Calculated properties

monoclinic Ti3Se2S2 (space group C2/m, No. 12); DFT-r2SCAN; density: 4.59 g/cm³; energy above competing phases: 36 meV/atom; cohesive energy: 5.07 eV/atom; states at Fermi level: 0.46 per eV per atom
rhombohedral Zn7In2Te9 (space group R3m, No. 160); DFT-r2SCAN; formation energy: -0.5 eV/atom
delafossite SmCuO2; DFT-r2SCAN; bulk modulus: 123 GPa
tetragonal HfBi (space group P4/nmm, No. 129); optB86b-vdW; formation energy: -0.2 eV/atom
Y2Pb3O2 (space group I4/mmm), (001) surface; DFT-r2SCAN (remark: on the Y side of (001), next to Y); barrier to splitting gaseous H2 in r2SCAN: 0.26 eV; transition-state energy for splitting H2 in r2SCAN: 0.26 eV; energy of H2's fragments side by side in r2SCAN: -1.37 eV
rhombohedral Co3Al3Si (space group R-3m, No. 166), (01-12) face; DFT-r2SCAN; work function: 4.5 eV
tetragonal PdTi39N40 (space group I4/m, No. 87), neutral vacant N site (Va_N); DFT-r2SCAN; change of the net moment by a vacancy: 0.00 μB
triclinic Rb3LiHf11Te24 (space group P-1, No. 2); r2SCAN+rVV10; shear modulus: 16 GPa; Young's modulus: 40 GPa